DFT results

orthorhombic ordered Ga0.75Al0.25P0.5As0.5 in Cmm2 was studied in DFT-LDA, where its theoretical max. energy gap near E_F equals 1.183 eV and its theoretical energy gap between occupied and unoccupied states equals 1.183 eV.
orthorhombic Cd6Se5Te in Pmm2 was studied in HSE, where its theoretical max. energy gap near E_F equals 1.212 eV and its theoretical energy gap between occupied and unoccupied states equals 1.212 eV.